{"compound": "Ag₆Cu", "space_group": "R-3, rhombohedral", "method": "DFT (r2SCAN)", "DOS near EF (about ±0.4 eV) [states/eV per atom]": 0.261}
{"compound": "Nb₁₄WZn", "space_group": "P4/mmm, tetragonal", "system": "neutral Nb vacancy (site 1 of 5), periodic cell with 32 atoms", "method": "HISS", "DOS near EF (about ±0.4 eV) [states/eV per atom]": 0.873}